SiC in Imm2 / GFN1-xTB (tight binding) / calculated band gap 1.31 eV [experiment: SiC (hexagonal, P63mc): band gap 2.86 eV (single crystal, 300 K, indirect, optical absorption)]
Hg5SSeTe3 in R3m, no. 160 / r²SCAN+SOC (remark: doubtful: so small a gap may close between the k-points) / calculated band gap 0.02 eV
PtBaO3 in C2/m, no. 12 / DD-PBE0 / calculated band gap 3.89 eV
CdSnGeZnO4 in Pm, no. 6, under +3% shear between [010] and [001] / PBE0+SOC (remark: doubtful: the step to a band edge, which was taken from another method's bands, may not hold here) / calculated band gap 2.39 eV
Pb3ZnO4 in Pmm2, no. 25 / r²SCAN0+SOC / calculated band gap 3.34 eV
Al2MoTa3C2 in P3m1, no. 156 / HSE / calculated band gap 0.00 eV
Nb2N in P4_2/mnm, no. 136 / HISS / calculated band gap 0.00 eV [experiment: Nb2N (phase not stated): band gap 0 eV (a metal, no gap)]
AlWMoTi3 in I4/mmm, no. 139 / PBEsol+DMFT / calculated band gap 0.00 eV